First-principles data

W(110) with a half-monolayer (2×1) array of O adatoms in 3-fold hollow positions, reaction InMe3 → InMe2* + Me* (dissociative adsorption), surface cell area 1.13 nm² by r2SCAN+rVV10 (remark: not checked against measurements) → adsorption energy before reaction (negative if bound) -0.90 eV, reaction energy (from the separated reactants to the product) -1.89 eV, reaction energy (from the separated reactants to the product, at the best site found) -2.30 eV
H/Si0.5Ge0.5(100)-(2×1) with 1 H on every dimer atom, reaction Si-H* + Sn(NMe2)4 → Si-Sn(NMe2)3* + HNMe2 (ligand exchange on a hydrogen-ended surface), surface cell area 1.22 nm² by ωB97M-V//r2SCAN+rVV10 (remark: not checked against measurements; one random arrangement of the alloy) → adsorption energy before reaction (negative if bound) -0.82 eV, reaction energy (from the separated reactants to the separated products) -0.87 eV, reaction energy (from the separated reactants to the separated products, at the best site found) -1.22 eV, reaction energy (from the separated reactants to the adsorbed products, before desorption) -0.75 eV
hydroxylated (010) surface of β-Ga2O3 with terminal and bridging OH densities of 5.8 and 5.8 nm⁻², respectively, reaction O-H* + Ga(acac)3 → O-Ga(acac)2* + Hacac (first ligand exchange), surface cell area 1.37 nm² by r2SCAN+rVV10 (remark: not checked against measurements; a bond of the adsorbed molecule has already changed; that state lies past the path's highest saddle) → adsorption energy before reaction (negative if bound) -1.49 eV
otherwise hydrogen-covered GaN(0001) surface, reaction N2H4(g) + CH3* → N2H3* + CH4(g) (exchange with a surface group; the molecule's H atom bonds to the surface group's C atom, and the rest of the molecule stays on the surface) at a surface Ga atom, θ_H = 0.75 ML, neighbouring Ga site occupied by H, cell area 1.05 nm² by rev-vdW-DF2//r2SCAN+rVV10 (remark: not checked against measurements) → adsorption energy before reaction (negative if bound) -2.04 eV, reaction energy (from the separated reactants to the separated products) -1.38 eV, reaction energy (from the separated reactants to the adsorbed products, before desorption) -1.65 eV, desorption energy of the gaseous product 0.27 eV
clean AlN(10-10), reaction N2H4(g) → N2H3* + H* (dissociative adsorption; N2H3 goes to the Al atom and H to the N atom) at two top atoms that face each other across a trough (bare Al and bare N), 1.23 nm² cell by r2SCAN+rVV10 (remark: not checked against measurements) → adsorption energy before reaction (negative if bound) -2.77 eV, reaction energy (from the separated reactants to the product) -3.38 eV
β-Si3N4(0001) with 6.0 F and 6.0 NH per nm², etch step (*N)SiF3 + HCl(g) → *NH + SiClF3(g) (HCl breaking the last Si-N back bond; once the site has reacted with 2 HF), 1.50 nm² cell by RPBE//r2SCAN+rVV10 (remark: not checked against measurements) → adsorption energy before reaction (negative if bound) 0.02 eV, reaction energy (from the separated reactants to the separated products) -0.87 eV, reaction energy (from the separated reactants to the adsorbed products, before desorption) -0.69 eV, desorption energy of the gaseous product -0.18 eV
α-cristobalite SiO2(101) with 4.9 single silanols per nm², reaction O-InMe2* + MeOH → O-InMe(OMe)* + CH4 (co-reactant's ligand exchange; following O-H* + InMe3 → O-InMe2* + CH4; the grafted In is bonded to one O and one OH of the surface), 1.63 nm² cell by HSE06-D3(BJ)//r2SCAN+rVV10 (remark: not checked against measurements) → adsorption energy before reaction (negative if bound) -0.89 eV, reaction energy (from the separated reactants to the separated products) -0.90 eV, reaction energy (from the separated reactants to the adsorbed products, before desorption) -1.03 eV, desorption energy of the gaseous product 0.13 eV
bare a-HfO2 slab, etch step NF3(g) → 2 F (each on 1 Hf) + NF (on 1 O), with the surface's Hf-O parted (NF3 breaking its N-F bond), surface unit cell of 1.19 nm² by ωB97M-V//r2SCAN+rVV10 (remark: not checked against measurements; one patch of a glass that a learned potential made) → adsorption energy before reaction (negative if bound) -0.58 eV, reaction energy (from the separated reactants to the product) -5.04 eV